{"compound": "Na", "space_group": "Im-3m", "method": "r2SCAN", "DOS near EF (about ±0.4 eV) [states/eV per atom]": 0.450}
{"compound": "ordered In1.5Ga0.5NAs", "space_group": "P-4m2", "system": "Sn(As) defect (site 2 of 3), x_Sn = 12.5%", "method": "r2SCAN", "DOS near EF (about ±0.4 eV) [states/eV per atom]": 0.189}
{"compound": "Ba2Mn3As2O2", "space_group": "I-4m2", "method": "PBEsol", "DOS near EF (about ±0.4 eV) [states/eV per atom]": 0.379, "maximum site-projected spin moment [μB]": 3.425}
{"compound": "ordered TaWSe3.5Te0.5", "space_group": "P1", "method": "optB88-vdW", "DOS near EF (about ±0.4 eV) [states/eV per atom]": 0.481}
{"compound": "HfTaZr2Nb4W4", "space_group": "Pmm2", "method": "PBE", "DOS near EF (about ±0.4 eV) [states/eV per atom]": 0.712}
{"compound": "TaSiC2", "space_group": "P3m1", "method": "optB88-vdW", "DOS near EF (about ±0.4 eV) [states/eV per atom]": 0.246}
{"compound": "CuSn3O4", "space_group": "P4mm", "system": "Al(Sn) defect (site 3 of 3), x_Al = 16.7%", "method": "LDA", "DOS near EF (about ±0.4 eV) [states/eV per atom]": 0.097}
{"compound": "NbWMo2Se8", "space_group": "P3m1", "method": "LDA", "DOS near EF (about ±0.4 eV) [states/eV per atom]": 0.220}
{"compound": "TaSTe", "space_group": "P-6m2", "system": "Nb(Ta) defect (next to 6 Te), x_Nb = 25%", "method": "rev-vdW-DF2", "remark": "doubtful", "DOS near EF (about ±0.4 eV) [states/eV per atom]": 0.823}
{"compound": "InTe", "space_group": "Fm-3m", "system": "neutral O interstitial, 32-atom cell", "method": "PBEsol", "DOS near EF (about ±0.4 eV) [states/eV per atom]": 0.411}
{"compound": "VW4Ge3Si7", "space_group": "Cm", "system": "neutral v(Si) defect (site 3 of 7), periodic cell with 30 atoms", "method": "LDA", "DOS near EF (about ±0.4 eV) [states/eV per atom]": 0.390}
{"compound": "ordered Hf0.5Zr0.5Ti2VSi4", "space_group": "Cmmm", "method": "PBEsol", "DOS near EF (about ±0.4 eV) [states/eV per atom]": 0.611}